Computed values

Calculations on butylphosphonic acid adsorbed on amorphous WO₃ with an OH density of 4.1 nm⁻², as a model of native W oxide (simulation cell cross-section 1.46 nm²) with transition-state theory on r2SCAN+rVV10 (remark: not checked against measurements; one patch of a glass that a learned potential made) yield an Arrhenius E_des for intact molecular desorption at 250 °C of 1.65 eV, a log10(ν_des / s⁻¹) for desorption of the intact molecule at 250 °C of 19.9, a 150 °C rate constant for desorption as the intact molecule, as log10(k/s⁻¹) of 0.2, a 250 °C rate constant for desorption as the intact molecule, as log10(k/s⁻¹) of 4.0, a 350 °C rate constant for desorption as the intact molecule, as log10(k/s⁻¹) of 6.5 and a 450 °C rate constant for desorption as the intact molecule, as log10(k/s⁻¹) of 8.3.
With transition-state theory on r2SCAN+rVV10, we obtain for bis(ethylcyclopentadienyl)ruthenium adsorbed on a full inhibitor layer of butanoic acid (bound by nPrCOOH + OH* → C4H7O2* + H2O; 0.7 per nm²) on model SiOCH: methylated a-SiO₂, 2.8 Si-CH₃ nm⁻², 1.4 OH nm⁻² (simulation cell cross-section 1.45 nm²) (remark: not checked against measurements; one patch of a glass that a learned potential made; the slab may have a lower form; with estimated vibrations) an Arrhenius E_des for intact molecular desorption at 250 °C of 0.58 eV, a log10(ν_des / s⁻¹) for desorption of the intact molecule at 250 °C of 18.2, a 150 °C rate constant for desorption as the intact molecule, as log10(k/s⁻¹) of 11.3 and a 250 °C rate constant for desorption as the intact molecule, as log10(k/s⁻¹) of 12.7.
With transition-state theory on rev-vdW-DF2//r2SCAN+rVV10, we obtain for 1,2-ethanedithiol adsorbed on amorphous HfO₂ with 6.7 OH per 100 Å² of surface (simulation cell cross-section 1.19 nm²) (remark: not checked against measurements; one patch of a glass that a learned potential made) an Arrhenius E_des for intact molecular desorption at 250 °C of 0.96 eV, a 150 °C rate constant for desorption as the intact molecule, as log10(k/s⁻¹) of 5.8, a 250 °C rate constant for desorption as the intact molecule, as log10(k/s⁻¹) of 8.0, a 350 °C rate constant for desorption as the intact molecule, as log10(k/s⁻¹) of 9.5 and a 450 °C rate constant for desorption as the intact molecule, as log10(k/s⁻¹) of 10.5.
Calculations on MoCl5 adsorbed on a full inhibitor layer of methanesulfonic acid (bound by MeSO3H + OH* → CH3SO3* + H2O; 3.6 per nm²) on amorphous Al₂O₃ with 7.2 OH per 100 Å² of surface (simulation cell cross-section 1.11 nm²) with transition-state theory on HSE06-D3(BJ)//r2SCAN+rVV10 (remark: not checked against measurements; one patch of a glass that a learned potential made; the slab has a lower form; with estimated vibrations) yield an Arrhenius E_des for intact molecular desorption at 400 °C of 1.13 eV, a 250 °C rate constant for desorption as the intact molecule, as log10(k/s⁻¹) of 8.6, a 400 °C rate constant for desorption as the intact molecule, as log10(k/s⁻¹) of 11.0 and a 550 °C rate constant for desorption as the intact molecule, as log10(k/s⁻¹) of 12.5.